AlCd2AgS4 [#121], Sn dopant on an Al site, 1 out of 4 by DFT (r2SCAN) => ΔE_sub 3.11 eV
ScRuGa5 [P4/mmm] by DFT (r2SCAN) => near-Fermi-level density of states (DOS, window half-width ≈ 0.4 eV) 0.348 states/eV per atom
Ir2HfMg(110) surface [#225], 4.5-Å-thick slab by DFT (PBEsol) (remark: doubtful) => near-Fermi-level density of states (DOS, window half-width ≈ 0.2 eV) 0.372 states/eV per atom
Ni2CeGe2 [#139] by DFT (LDA) => near-Fermi-level density of states (DOS, window half-width ≈ 0.4 eV) 2.034 states/eV per atom, largest on-site spin moment 0.000 μ_B
RhTa4, slab model of the (110) surface, approx. thickness: 10 Å, orientation: {310} (parent cubic basis) by DFT (r2SCAN) => near-Fermi-level density of states (DOS, window half-width ≈ 0.2 eV) 1.149 states/eV per atom
PtGe2 [#14] by hybrid DFT (HSE06) => near-Fermi-level density of states (DOS, window half-width ≈ 0.4 eV) 0.340 states/eV per atom
InPt6Mg5(001) surface [#71], 6.3-Å-thick slab by SevenNet-l3i5 (machine-learned potential) => surface energy per unit area 1.18 J/m^2
AlGa2PSb2 [#1], As dopant on a Sb site (site 4 of 4), 1 out of 12 by DFT (LDA) => calculated occupied-unoccupied gap 0.125 eV
ferroelectric NbLiO3, Si dopant on a Li site, 12.5% Si doping by DFT (PBEsol) (remark: doubtful: the moment doesn't fit the electron count, so bands are partly filled on this k-mesh) => net spin magnetisation per cell 1.539 μ_B, largest on-site spin moment 0.133 μ_B
CaCoGa4 [Cmcm] by SevenNet-0 (machine-learned potential) => arithmetic mean of the Voigt and Reuss shear moduli 17.56 GPa, Hill-averaged Young's modulus 48.09 GPa, ν (Hill average) 0.369
Pd2AgZn [Fm-3m] by DFT (r2SCAN) => unit-cell parameter a 6.219 Å
SnIn2Ag8(001) surface [#12], 12.7-Å-thick slab by DFT (r2SCAN) => work function φ 4.23 eV